Computed values

When Cl-decorated O vacancy near the interface of amorphous HfO₂ on amorphous InGaZnO₄ (0.0 Å into the amorphous HfO2 from interface 1) is calculated with HSE06 (remark: one site in one model; includes a wider rearrangement of the stack; not checked against measurements), the binding energy (positive if bound) relative to a free Cl atom (charge +1 before and after) is 5.04 eV.